DFT results

With DFT (r2SCAN), we obtain for In-site Sn (Sn<sub>In</sub>) in Ba2 In1 Sr1 [P4/mmm] (10% Sn doping) (remark: doubtful: the k-mesh, or the interpolation on it, may be too coarse) a lattice constant a of 4.347 Å, a lattice constant c of 10.64 Å and a change in volume per atom of -0.233 %.
With DFT-LDA, we obtain for a neutral vacant N site (Va<sub>N</sub>) (site 6 of 8) in Al3 In1 N4 [Pm] (supercell size: 32 atoms) (remark: doubtful: the moment doesn't fit the electron count, so bands are partly filled on this k-mesh) a net spin moment of the cell of 0.626 μB and a largest spin moment on one atom of 0.046 μB.
Calculations on a neutral native Hf interstitial (Hf<sub>i</sub>) in Al1 Hf1 In1 Zr1 [P4mm] (supercell size: 32 atoms, reference: pure elements) with PET-OMat-S (machine-learned potential) yield a formation energy of 4.08 eV.
With DFT (r2SCAN), we obtain for Au3 La6 Pd9 Sb11 Si1 [C222] a lattice constant a of 6.638 Å, a lattice constant b of 19.94 Å and a lattice constant c of 10.44 Å.
With DFT (r2SCAN), we obtain for Cr1 Mn1 V4 [P4/mmm] a lattice constant a of 2.891 Å and a lattice constant c of 8.845 Å.
Calculations on C1 Hf4 N5 Zr2 [C2/m] with PET-OMat-S (machine-learned potential) yield a bulk modulus of 244 GPa.
With PET-OMat-S (machine-learned potential), we obtain for Sn substituting for As in Cd3AsI3 [Pm] (1 in 4) a substitution energy of 1.16 eV.
Calculations on the (11-20) face of Fe1 I1 Na1 O6 [P312] (thickness t = 7.5 Å) with DFT (r2SCAN) yield a magnetic moment of 0.37 μB per atom.
With hybrid DFT (HSE06), we obtain for the (1 0 0) face of Au1 Fr1 Se1 [Cmcm] (thickness t = 3.6 Å) a surface energy of 0.16 J/m².
Calculations on a sheet of WMoS4 [Cm] (2 layers) with DFT-LDA yield a cleavage energy of 0.33 J/m².
Calculations on the (100) surface of W6Mo [I4/mmm] (6.3 Å film) with hybrid DFT (HSE06) yield a calculated band gap of 0.00 eV.
Calculations on Zn-site In (In<sub>Zn</sub>) in Ba4 Mg3 Zn1 [P4/mmm] (substitution level 1/4) with PET-MAD-S 1.6 (machine-learned potential) yield a substitution energy of -0.88 eV.
With DFT (PBEsol), we obtain for the (100) surface of FeNi4 [C2/m] (3.6 Å film) a density of states within about 0.2 eV of the Fermi level of 1.600 states/eV per atom, a spin polarisation near the Fermi level of -75.48 % and a largest spin moment on one atom of 2.823 μB.
Calculations on O-site P (P<sub>O</sub>) (site 1 of 3) in distrontium stannate [P4<sub>2</sub>/ncm] (substitution level 1/16) with MACE-MPA-0 (machine-learned potential) yield a substitution energy of 6.70 eV.
With hybrid DFT (HSE06), we obtain for the (1 0 0) face of Ag1 As1 In2 Se2 [I-4m2] (thickness t = 8.5 Å) an ionization energy of 5.03 eV.
With DFT (r2SCAN), we obtain for O-site N (N<sub>O</sub>) (site 6 of 8) in Ge1 Hf1 O8 Ti2 [Pmm2] (substitution level 1/32) a lattice constant a of 3.793 Å, a lattice constant b of 3.801 Å, a lattice constant c of 9.888 Å, a mean distance from the doped site to its 5 nearest neighbours of 2.228 Å and a change in volume per atom of 0.327 %.
Calculations on a neutral vacant Y site (Va<sub>Y</sub>) in Mg1 Pt2 Y1 [Fm-3m] (supercell size: 32 atoms, reference: pure elements) with BEEF-vdW (remark: doubtful: it includes the strain energy of another functional's geometry) yield a formation energy of 3.13 eV.
With r2SCAN+rVV10, we obtain for a neutral native Mg interstitial (Mg<sub>i</sub>) in Al1 Ca1 Mg1 Zn2 [I-4m2] (supercell size: 25 atoms) a density of states within about 0.4 eV of the Fermi level of 0.402 states/eV per atom.
Calculations on As1 Hg1 Sb1 Sr2 [Cmc2<sub>1</sub>] with BLYP+D3 (remark: doubtful: it includes the strain energy of another functional's geometry) yield a formation energy of -1.02 eV per atom.
With DFT (PBEsol), we obtain for Ca1 Pb2 Te3 [Immm] (remark: without LO-TO splitting) a highest zone-center phonon of 165 cm⁻¹.
With DFT (r2SCAN), we obtain for Zn-site Al (Al<sub>Zn</sub>) in Mg1 Se2 Zn1 [Pmn2<sub>1</sub>] (25% Al doping) a lattice constant a of 4.242 Å, a lattice constant b of 8.197 Å, a lattice constant c of 5.729 Å, a mean distance from the doped site to its 4 nearest neighbours of 2.454 Å and a change in volume per atom of 1.760 %.
Calculations on HfCuZn [P-62m] with DFT (PBEsol) (remark: without LO-TO splitting) yield a highest zone-center phonon of 228 cm⁻¹.
Calculations on an atomically thin sheet of At4 Mg1 Sn1 with hybrid DFT (HSE06) yield a calculated widest gap near the Fermi level of 2.389 eV and a calculated gap between filled and empty levels of 2.389 eV.
With DFT (r2SCAN), we obtain for a (11-20) film of MgZnIn (about 9 Å thick) a work function of 4.16 eV.